First-principles data

Calculations on Ag₂V₃TeS₆ [#38] with r2SCAN meta-GGA (remark: With all its spins parallel, the crystal lies 10 meV per spin above this order in r2SCAN, which is far less than in the model. So its spins don't follow the model, and none of these values can be relied on) yield a Curie–Weiss θ of -185 K. With r2SCAN+U+rVV10, we obtain for NaTl₂MoCl₆ [#166] a Curie–Weiss θ of -15 K.